First-principles data

r²SCAN run on RuCrMo2N4 (space group P-3m1), C substitutional on N (CN) (next to 3 Mo and 3 Ru), 1-in-16 replacement finished: density of states within about 0.4 eV of the Fermi level = 0.530 states/eV per atom, spin polarisation near the Fermi level = -13.51 %, net spin moment of the cell = 7.712 μB, largest spin moment on one atom = 2.371 μB
r²SCAN+D3(BJ) run on VTeSe4 (space group C2/m), isolated sheet, 4-layer stack finished: density of states within about 0.2 eV of the Fermi level = 0.218 states/eV per atom, spin polarisation near the Fermi level = 51.32 %, largest spin moment on one atom = 1.548 μB
TASK run on WBaN3 (space group C2/m), (010) facet, slab thickness = 5.8 Å finished: calculated band gap = 1.29 eV
HSE run on Y3FeAg, (010) film, about 8 Å thick (on the ordered crystal's own axes), with Zn for the outermost Ag finished: density of states within about 0.2 eV of the Fermi level = 0.750 states/eV per atom
HSE run on Yb4H4Br3Cl (space group I4mm) finished: volume = 21.0 Å³/atom
optPBE-vdW run on RuN2 (space group Pnnm) finished: volume = 9.2 Å³/atom
HSE run on Ca2AlNbO6 (space group P21/c), neutral O interstitial, 40-atom cell finished: calculated widest gap near the Fermi level = 4.963 eV, calculated gap between filled and empty levels = 4.963 eV
GGA-PBEsol run on RbAg2PS2Se2 (space group C2), neutral S vacancy, 32-atom cell, from the pure elements finished: formation energy = 1.31 eV